Computed values

rev-vdW-DF2 run on reaction Ir(C2H4)2(acac)* → Ir(C2H4)(acac)* + C2H4* on Ir(211) precovered with 4.4 Al per nm², 1.82 nm² cell, acac: acetylacetonate (remark: this method missed its lab check on clean surfaces' barriers; DFT didn't follow the whole path) finished: energy of the transition state relative to the gas-phase reactant = -2.95 eV
r2SCAN+rVV10//rev-vdW-DF2 run on CH3OH(a) → CH2OH(a) + H(a) on the Rh(111) surface with a preadsorbed chlorine density of 6.0 atoms/nm², 1.01 nm² surface supercell (remark: the same calculation in rev-vdW-DF2 missed its lab check on clean surfaces' barriers; any barrier to entering the layer is left out; the slab's lower magnetic state isn't used) finished: energy of the transition state relative to the gas-phase reactant = -0.12 eV